Computed values

According to PBEsol, the band of the antisymmetric N-H stretch of hydrogen-bonded NH2 bonded to Si (one mode per cell) at the reacting site after the step N-H* + Hf(NEtMe)4 → N-Hf(NEtMe)3* + HNEtMe on β-Si3N4(0001) (NH2: 6.0 nm⁻², NH: 6.0 nm⁻²) (simulation cell of 1.5 nm²) (remark: the product may have lower forms) has an average interatomic distance in the bonds that stretch of 1.023 Å.

At the r2SCAN+rVV10 level, wz-ZnO alloyed with S at an anion fraction of 4.17% (fully relaxed Zn48O46S2 supercell) shows a V per cation of 23.90 Å³, a c/a ratio of 1.612 and a mean internal coordinate u of 0.3793.

According to PBE0-D3(BJ)/SMD//B3LYP-D4, the aqueous cleavage of the Si-O bond of Si(OH)3-OPO(OH)2 (a cluster model of phosphosilicate glass) by water (helped by H3PO4) (with 3 extra explicit water molecules and 1 M etchant, via an associative route) (remark: this method missed its lab check) has a ΔG‡ at 25 °C (maximum rise in G from the reactants or any prior minimum) of 53.8 kJ mol⁻¹ and a log10 of the reaction rate per bond in 1/s from the Eyring equation at 25 °C with 1 M etchant of 3.4.

At the scalar-relativistic r2SCAN level, an isolated system of one neutral nitrogen atom and one neutral molybdenum atom (lowest-energy spin-unrestricted solution found) shows a mean-square total spin ⟨S²⟩ at a distance of 1 Å of 3.76, a mean-square total spin ⟨S²⟩ at a distance of 1.1 Å of 3.76, a mean-square total spin ⟨S²⟩ at a distance of 1.2 Å of 3.76, a mean-square total spin ⟨S²⟩ at a distance of 1.3 Å of 3.76, a mean-square total spin ⟨S²⟩ at a distance of 1.4 Å of 3.77 and a mean-square total spin ⟨S²⟩ at a distance of 1.5 Å of 3.79.

According to RPBE//rev-vdW-DF2, the loss of one H atom from adsorbed CH3C(CH3)OH to the Ru(0001) surface, leaving CH3C(CH2)OH* and H* has a reaction barrier measured from the adsorbed reactant of 0.55 eV.

At the CCSD(T)//ωB97X-D3(BJ) level, the gas-phase dissociative ionization e⁻ + HfMe(NMe2) → Hf(NMe2) + CH3⁺ + 2 e⁻ (remark: not checked against measurements; the spin-orbit correction may lower a closed shell slightly too much) shows a thermochemical threshold at 0 K of 12.86 eV.

According to r2SCAN+rVV10//rev-vdW-DF2, the reaction Al(acac)Cl2* → Al(acac)Cl* + Cl* on Al-terminated θ-CuAl2(001) (acac: acetylacetonate) (remark: this method puts whole depositions too far uphill; an adsorbate has partly split; the surface itself rearranges) has an energy change of the surface reaction, each species adsorbed on its own of -0.06 eV.

At the r2SCAN+rVV10 level, a wurtzite Al0.67Sc0.33N (0001) film sandwiched between short-circuited MoO2-terminated SrMoO3(001) electrodes (8 cation planes thick, ordered alloy with zigzag chains of the rarer cation, cubic perovskite SrMoO3 strained to fit the film, single domain, polarity named as it started) (remark: not checked against measurements) shows a mean out-of-plane polar cation–anion off-centring in the bulk material of 0.50 Å.

At the PBE0-D3(BJ)//ωB97X-D3(BJ) level, the gas-phase reaction MoO2Br2 + Si(OCH3)(OSiH3)3 → MoO2(CH3O)Br + SiBr(OSiH3)3 (second reactant: a molecular model of a methoxy group; surface modeled: silica) (remark: not checked against measurements; part of the path wasn't followed, so the barrier may be higher) shows a H(TS) − ΣH(isolated reactants) at 298 K for the singlet path of 65.2 kJ mol⁻¹.

At the RPBE//rev-vdW-DF2 level, N(CH3)3-covered Cu(111) (A = 0.9 nm²) shows a mean adsorption energy per adsorbate at 1.1 per nm² (negative values mean binding) of 0.18 eV and a mean adsorption energy per adsorbate at 2.2 per nm² (negative values mean binding) of 0.34 eV.

According to HSE06 on r2SCAN geometries, an O atom (neighbours Zn at 1.99 Å (which has 4 O), Zn at 2.01 Å (4 O), Zn at 2.02 Å (4 O), In at 2.05 Å (5 O); 2.55 Å from the defect) at an O vacancy (charge +1; the missing O was bonded to 2 In and 1 Zn; nearest metals Zn at 1.7 Å, In at 2.1 Å, In at 2.1 Å, Zn at 2.9 Å and Zn at 3.2 Å) in amorphous In-Zn oxide (In:Zn = 1:2) (remark: not checked against measurements; a learned potential made the glass; this form is never the stable one in HSE06) has an isotropic component of the ¹⁷O hyperfine tensor of -27.4 MHz, a smallest-magnitude principal value of the ¹⁷O hyperfine tensor of -18.3 MHz, a ¹⁷O hyperfine tensor eigenvalue of second-largest magnitude of -18.4 MHz and a principal ¹⁷O hyperfine coupling constant of largest magnitude of -45.5 MHz.

According to HSE06, an O vacancy near the interface of Hf0.5Zr0.5O2/SiO2 on Si(001) (2.6 Å into the amorphous SiO2 from interface 3, the second interface of SiO2 with Hf0.5Zr0.5O2, at a site bonded to 1 Hf + 1 Si) (remark: one site in one model) has a net magnetic moment (spin only) in charge state +2 of 0.00 Bohr magnetons and a shortest interatomic distance across the vacant site, Si-Hf, for charge state q = +2 of 4.60 Å.